[r2SCAN meta-GGA] Zn substituting for Al at the Σ3 (112)[1-10] symmetric tilt grain boundary in CsCl-type RuAl, 4.59 solute atoms per nm²: minimum Zn-Ru distance = 2.58 Å, minimum Zn-Al distance = 2.63 Å, Q_Bader of solute Zn = 0.17 e, additional expansion perpendicular to the boundary plane vs. the clean boundary = -0.02 Å